DFT results

| formula | space group | functional | result |
|---|---|---|---|
| Rb2TiF8 | C2/m | r2SCAN + SOC | valence spin splitting 0.00 meV; valence spin splitting coefficient α 0.00 eV Å; conduction spin splitting 0.00 meV; conduction spin splitting coefficient α 0.00 eV Å |
| Zr3SnO4F6 | Fm-3m | r2SCAN + SOC | valence spin splitting 0.00 meV; valence spin splitting coefficient α 0.00 eV Å; conduction spin splitting 0.00 meV; conduction spin splitting coefficient α 0.00 eV Å |
| CaCeGeO5 | C2/c | r2SCAN + SOC | valence spin splitting 0.00 meV; valence spin splitting coefficient α 0.00 eV Å; conduction spin splitting 0.00 meV; conduction spin splitting coefficient α 0.00 eV Å |
| Y3InSe6 | Cmc2_1 | r2SCAN + SOC | valence spin splitting 0.00 meV; valence spin splitting coefficient α 0.08 eV Å; conduction spin splitting 4 meV |
| SrY2PtO5 | P4/mbm | r2SCAN + SOC | valence spin splitting 0.00 meV; valence spin splitting coefficient α 0.00 eV Å; conduction spin splitting 0.00 meV; conduction spin splitting coefficient α 0.00 eV Å |
| Ba3MoO6 | C2/m | r2SCAN + SOC | valence spin splitting 0.00 meV; valence spin splitting coefficient α 0.00 eV Å; conduction spin splitting 0.00 meV; conduction spin splitting coefficient α 0.00 eV Å |
| lead diphosphate | P-1 | r2SCAN + SOC | valence spin splitting 0.00 meV; valence spin splitting coefficient α 0.00 eV Å; conduction spin splitting 0.00 meV; conduction spin splitting coefficient α 0.00 eV Å |
| RbK2NaI4 | P2/m | r2SCAN + SOC | valence spin splitting 0.00 meV; valence spin splitting coefficient α 0.00 eV Å; conduction spin splitting 0.00 meV; conduction spin splitting coefficient α 0.00 eV Å |
| dilanthanum triselenide | Pnma | r2SCAN + SOC | valence spin splitting 0.00 meV; valence spin splitting coefficient α 0.00 eV Å; conduction spin splitting 0.00 meV; conduction spin splitting coefficient α 0.00 eV Å |
| platinum disulphide | R-3m | r2SCAN + SOC | valence spin splitting 0.00 meV; valence spin splitting coefficient α 0.00 eV Å; conduction spin splitting 0.00 meV; conduction spin splitting coefficient α 0.00 eV Å |
| CsRb3Au6S5 | P31m | r2SCAN + SOC | valence spin splitting 0.00 meV; conduction spin splitting 2 meV |
| CuBeGaSe3 | Cm | r2SCAN + SOC | valence spin splitting 0.00 meV; conduction spin splitting 0.00 meV; conduction spin splitting coefficient α 0.12 eV Å |
| C12H10N2S2Sn | P-1 | r2SCAN + SOC | valence spin splitting 0.00 meV; valence spin splitting coefficient α 0.00 eV Å; conduction spin splitting 0.00 meV; conduction spin splitting coefficient α 0.00 eV Å |
| ThHTeI | R3m | r2SCAN + SOC | valence spin splitting 290 meV; conduction spin splitting 0.00 meV |
| tetragonal lanthanum oxide chloride | - | r2SCAN + SOC | valence spin splitting 0.00 meV; valence spin splitting coefficient α 0.00 eV Å; conduction spin splitting 0.00 meV; conduction spin splitting coefficient α 0.00 eV Å |
| LiTaS3 | C2/m | r2SCAN + SOC | valence spin splitting 0.00 meV; valence spin splitting coefficient α 0.00 eV Å; conduction spin splitting 0.00 meV; conduction spin splitting coefficient α 0.00 eV Å |
| cesium dibromoiodate(I) | R-3m | r2SCAN + SOC | valence spin splitting 0.00 meV; valence spin splitting coefficient α 0.00 eV Å; conduction spin splitting 0.00 meV; conduction spin splitting coefficient α 0.00 eV Å |
| FrCeCl5 | Immm | r2SCAN + SOC | valence spin splitting 0.00 meV; valence spin splitting coefficient α 0.00 eV Å; conduction spin splitting 0.00 meV; conduction spin splitting coefficient α 0.00 eV Å |
| Cs2PbICl3 | I4mm | r2SCAN + SOC | valence spin splitting 5 meV; valence spin splitting coefficient α 0.28 eV Å; conduction spin splitting 4 meV; conduction spin splitting coefficient α 0.22 eV Å |
| čejkaite (tetrasodium uranyl tricarbonate) | Cc | r2SCAN + SOC | valence spin splitting 10 meV; valence spin splitting coefficient α 0.08 eV Å; conduction spin splitting 1 meV |
| Hf2Se3S | Pmn21 | r2SCAN + SOC | valence spin splitting 0.00 meV; conduction spin splitting 2 meV |
| SrSe4Br6 | P-1 | r2SCAN + SOC | valence spin splitting 0.00 meV; valence spin splitting coefficient α 0.00 eV Å; conduction spin splitting 0.00 meV; conduction spin splitting coefficient α 0.00 eV Å |
| Tl3MgCd2F9 | P-3m1 | r2SCAN + SOC | valence spin splitting 0.00 meV; valence spin splitting coefficient α 0.00 eV Å; conduction spin splitting 0.00 meV; conduction spin splitting coefficient α 0.00 eV Å |
| SbH3C2O4F6 | Cc | r2SCAN + SOC | valence spin splitting 0.00 meV; conduction spin splitting 0.00 meV |